Simulation summary

When Rb2AgCl (Cmcm, No. 63) is calculated with WC (remark: doubtful: it includes the strain energy of another functional's geometry), the formation energy per atom is -0.91 eV/atom.
When MgB2GeO6 (R-3, No. 148) is calculated with hybrid DFT (HSE06), the V/N is 8.7 Å³/atom.
We ran hybrid DFT (HSE06) on Cd2STe (R3m) (R3m order with 38% unlike pairs) and found that its computed band gap Eg is 0.90 eV.
When Mg2MnCl6 (C2/m, No. 12) (opposite spins on successive (110) layers) is calculated with DFT (LDA) (remark: doubtful: it includes the strain energy of another functional's geometry), the ΔE vs. FM start is -13.27 meV per Mn atom.
We ran r2SCAN+D3(BJ) on alpha-As2Te3 (C2/m) (+4.5% shear strain between [001] and [010]) and found that its mean NN distance is 2.704 Å, its minimum first-shell distance around Te is 2.641 Å and its maximum distance from Te to its first-shell neighbors is 3.401 Å.
When Ti2Mo8AlNi (P-1, No. 2) is calculated with PET-OMat-S (machine-learned potential) (remark: without LO-TO splitting), the highest phonon wavenumber at q = 0 (without LO–TO splitting) is 330 cm-1.
When V5MnFe4 (P4/mmm, No. 123) (+3% biaxial (001) strain at constant perpendicular cell length) is calculated with MGGAC (remark: doubtful), the DOS near EF (about ±0.2 eV) is 0.774 states/eV per atom, the spin polarisation of the electronic states near the Fermi level is 27.17 % and the highest spin magnetic moment among all atomic sites is 2.476 μB.
When GeSi12C (R3m, No. 160) (ε_biax = +0.5% in the (0001) plane) is calculated with DFT (r2SCAN), the cell parameter a is 3.783 Å, the lattice constant c is 64.61 Å, the density ρ is 2.623 g/cm³, the mean NN distance is 2.267 Å, the minimum first-shell distance around Si is 1.911 Å and the maximum distance from Si to its first-shell neighbors is 2.396 Å.
We ran DFT (LDA) on lithium aluminum disulfide (R3m, No. 160) and found that its V/N is 16.7 Å³/atom.
We ran DFT (LDA) on CaCd (Fd-3m, No. 227) and found that its formation energy per atom is -0.35 eV/atom.
When Cd2ZnSe3 (P3m1, No. 156) is calculated with Stillinger-Weber (force field), the elastic constant C44 is 25.08 GPa, the Poisson's ratio (Voigt–Reuss–Hill average) is 0.279, the aggregate compressional wave velocity VP is 4.171 km/s, the polycrystalline transverse sound velocity is 2.310 km/s and the elastic Debye temperature θD is 258.9 K.
We ran GAM on copper indium diselenide (C2/m, No. 12) and found that its DOS near EF (about ±0.4 eV) is 0.315 states/eV per atom.
When TiOF2 (P4/mmm) is calculated with hybrid DFT (HSE06) (remark: doubtful: it includes the strain energy of another functional's geometry), the formation energy per atom is -3.38 eV/atom.
We ran DFT (r2SCAN) on Nb4Mo8IrRh3 (Cm, No. 8) (ε_biax = +1.5% in the (001) plane) and found that its DOS near EF (about ±0.4 eV) is 1.043 states/eV per atom, its energy difference ΔE with respect to the unstrained lattice is 11.18 meV atom⁻¹ and its avg. in-plane stress (+ = tension) is 7.332 GPa.
When YInHf2O7 (Imma, No. 74) is calculated with HISS, the average electron effective mass is 0.37 m_0.
When Sc3GaAl3N7 (R3m, No. 160) is calculated with PET-MAD-S 1.6 (machine-learned potential), the arithmetic mean of the Voigt and Reuss shear moduli is 156.9 GPa, the Hill-averaged Young's modulus is 382.0 GPa, the elastic constant C11 is 474.2 GPa, the elastic constant C12 is 127.0 GPa, the elastic constant C13 is 76.90 GPa and the elastic constant C33 is 516.4 GPa.